non-crystalline Ga-Zn oxide of metal composition Ga:Zn = 5:1, O atom (neighbours Ga at 1.83 Å (which has 4 O), Ga at 1.87 Å (4 O), Zn at 2.01 Å (4 O); H at 2.13 Å; 2.13 Å from the defect) at interstitial H (charge 0; as H on metal; nearest metals Zn at 1.9 Å, Ga at 1.9 Å, Ga at 2.2 Å, Ga at 2.9 Å and Zn at 2.9 Å) by DFT (r2SCAN) (remark: a learned potential made the glass; this form is never the stable one in HSE06) → A_iso(¹⁷O) -45.6 MHz, ¹⁷O hyperfine coupling A_xx (smallest-magnitude principal value) -25.5 MHz, principal ¹⁷O hyperfine coupling constant of intermediate magnitude -25.7 MHz, largest-magnitude principal component of the oxygen-17 hyperfine interaction -85.4 MHz
gas-phase negative ion formation via e⁻ + SOF3 → SOF2⁻ + F by B2GP-PLYP-D3(BJ)//ωB97X-D3(BJ) (remark: not checked against measurements) → thermodynamic threshold energy at 0 K -0.32 eV
amorphous InGaZnO4 of low density (5.24 g/cm³), Ga atom (neighbours O at 1.81, 1.84, 1.87 and 1.90 Å; nearest metal Zn at 2.80 Å), defect-free, quenched sample 1 by HSE06 ΔSCF on r2SCAN geometries (remark: not checked against measurements; a learned potential made the glass) → Ga 2p core-level binding energy shift relative to the Ga average in the defect-free film 0.45 eV
TiSi2 (Cmcm), F on Ti's site by PBEsol + defect scattering theory (remark: not checked against measurements; a host atom left its site as it relaxed) → isotropic average of the dilute-limit defect resistivity per at.% 89.7 μΩ cm per at.%
wurtzite-structure GaN with 16.7% of its cation sites occupied by Lu, single-domain (0001) epitaxial film, -1% biaxial strain, alloy modeled by one Ga40Lu8N48 SQS by DFT (LDA) (remark: not checked against measurements) → 33 component of the piezoelectric stress tensor e 1.04 C m⁻², 31 component of the piezoelectric stress tensor e -0.57 C m⁻², 15 component of the piezoelectric stress tensor e -0.37 C m⁻², effective thin-film piezoelectric coefficient e31,f -0.98 C m⁻²
amorphous phase of GeS2, reaction Ge-S + H2O → Ge-OH + H-S of one molecule with one Ge-S bond, one scissile bond of 2.15 Å selected for a low-lying transition state, with 3 S around the target Ge and 2 Ge around the leaving S, whose other bond is at 105° to it by PBE0-D3(BJ) on r2SCAN+rVV10 geometries (remark: a learned potential made the glass) → theoretical Γ-point band gap of the cell before the molecule is introduced 2.79 eV, theoretical cell bandgap at the Γ point with the molecule adjacent, prior to reaction 3.19 eV
MnCl2(10-14), reaction Mn* + 2 Cl* + 2 NH3(g) → Mn vacancy + MnCl2(NH3)2(g) at a top Mn atom (originally bonded to 5 Cl), simulation cell with a 1.58 nm² cross-section parallel to the surface by ωB97M-V//r2SCAN+rVV10 (remark: not checked against measurements) → overall reaction energy per removed atom 1.03 eV
a-In–Ga–Zn–O with cation ratio In:Ga:Zn = 2:1:1, O atom (neighbours Ga at 1.90 Å (which has 3 O), Zn at 2.02 Å (4 O), In at 2.21 Å (6 O), In at 2.22 Å (6 O); 2.51 Å from the defect) at an O vacancy (charge +1; the missing O was bonded to 1 In and 2 Ga; nearest metals Ga at 1.8 Å, In at 2.0 Å, Ga at 2.2 Å, Zn at 3.4 Å and In at 3.6 Å) by DFT (r2SCAN) (remark: a learned potential made the glass; this form is never the stable one in HSE06) → s-like net spin within the atom's PAW radius 0.005 electrons, l = 1 projected spin population in the atom's PAW augmentation sphere 0.039 electrons